Simulation summary

Calculations on Mo1 O8 V2 (Cmm2, #35) with r2SCAN yield a lowest zone-center optical phonon frequency (negative if imaginary) of -134.3 1/cm, a one-third of the trace of the high-frequency dielectric tensor of 5.645 and a mean long-wavelength refractive index of 2.376. With PET-OMat-S+D3(BJ) (machine-learned potential), we obtain for COS (carbon oxysulfide) (R3m, #160) a lowest zone-center optical phonon frequency (negative if imaginary) of 111.4 1/cm. With HSE06, we obtain for Hg1 Mg1 P4 Sn2 (I-4, #82) (+0.8% [001] uniaxial strain) a lowest zone-center optical phonon frequency (negative if imaginary) of 55.82 1/cm. Calculations on Hf1 Sn1 Ti1 Zr1 (P4mm, #99) with PET-OMat-S (machine-learned potential) yield a lowest zone-center optical phonon frequency (negative if imaginary) of 119.9 1/cm. Calculations on TiNbCoSi2 (I-4m2) with SevenNet-0 (machine-learned potential) yield a lowest zone-center optical phonon frequency (negative if imaginary) of 32.57 1/cm. With PBEsol, we obtain for anti-ThCr2Si2-type Gd2BiO2 (+1% [001] uniaxial strain) a lowest zone-center optical phonon frequency (negative if imaginary) of 55.86 1/cm. Calculations on Ba1 Mo1 O6 Sr1 Zn1 (F-43m, #216) with HSE06 yield a lowest zone-center optical phonon frequency (negative if imaginary) of -70.64 1/cm. Calculations on C2 Nb3 P2 Ta1 (P3m1, #156) with PBEsol yield a lowest zone-center optical phonon frequency (negative if imaginary) of 113.3 1/cm. Calculations on Ti2SnC (R3m) (on the lattice of Ti2GaC) with r2SCAN yield a lowest zone-center optical phonon frequency (negative if imaginary) of 120.2 1/cm. Calculations on Cd3 Hg2 Mg1 S6 (P3m1, #156) (+1.6% [11-20] uniaxial strain, lateral dimensions fixed) with SevenNet-l3i5+D3(BJ) (machine-learned potential) yield a lowest zone-center optical phonon frequency (negative if imaginary) of 19.24 1/cm. Calculations on Sc1 Ti1 W4 (F-43m, #216) (in the ScTiFe4 lattice) with r2SCAN yield a lowest zone-center optical phonon frequency (negative if imaginary) of 124.3 1/cm. Calculations on MoPt2-type VNi2 with PET-OMAD-S (machine-learned potential) yield a lowest zone-center optical phonon frequency (negative if imaginary) of 186.3 1/cm. Calculations on Hf1 O6 Sn1 Ti1 (P312, #149) (at 4.5 GPa) with r2SCAN yield a lowest zone-center optical phonon frequency (negative if imaginary) of 62.56 1/cm, a one-third of the trace of the high-frequency dielectric tensor of 5.023, a mean long-wavelength refractive index of 2.241 and a birefringence n∥ − n⊥ relative to the optic axis of -0.207. Calculations on B3 C1 Mo6 (Amm2, #38) (-1.5% (001) biaxial strain) with r2SCAN yield a lowest zone-center optical phonon frequency (negative if imaginary) of 128.3 1/cm. Calculations on Mo4 Ta1 W1 (Cmmm, #65) with EAM (force field) yield a lowest zone-center optical phonon frequency (negative if imaginary) of 133.3 1/cm. With PBEsol, we obtain for Au3 Sn1 (Pmmn, #59) a lowest zone-center optical phonon frequency (negative if imaginary) of 34.09 1/cm. With rVV10, we obtain for Nb3 Se1 Te8 (C2/m, #12) a lowest zone-center optical phonon frequency (negative if imaginary) of -31.29 1/cm. With PBEsol, we obtain for VPdGeSi (Pmn21) (on the lattice of HfPdGeSi) a lowest zone-center optical phonon frequency (negative if imaginary) of 86.69 1/cm. Calculations on Pd2 Ta3 (I4/mmm, #139) (+2% biaxial strain in (001), no Poisson relaxation) with EAM (force field) yield a lowest zone-center optical phonon frequency (negative if imaginary) of 81.67 1/cm. Calculations on Al2TaC3 (P-3m1) (-1% biaxial strain in the (10-10) plane) with HSE06 yield a lowest zone-center optical phonon frequency (negative if imaginary) of 57.84 1/cm. Calculations on wurtzite InP (P63mc) (+3% shear strain between [11-20] and [0001]) with PET-OMAD-S (machine-learned potential) yield a lowest zone-center optical phonon frequency (negative if imaginary) of 52.80 1/cm. Calculations on stibnite antimony(III) sulfide with LDA yield a lowest zone-center optical phonon frequency (negative if imaginary) of 27.73 1/cm. Calculations on Ag1 Au1 Cs2 Te2 (P-6m2, #187) (+1% [0001] uniaxial strain, lateral dimensions fixed) with PBEsol yield a lowest zone-center optical phonon frequency (negative if imaginary) of 30.04 1/cm. With PET-OMat-S (machine-learned potential), we obtain for TaCrC (P3m1) (+1.5% biaxial strain in the (11-20) plane, other dimensions held) a lowest zone-center optical phonon frequency (negative if imaginary) of 157.7 1/cm.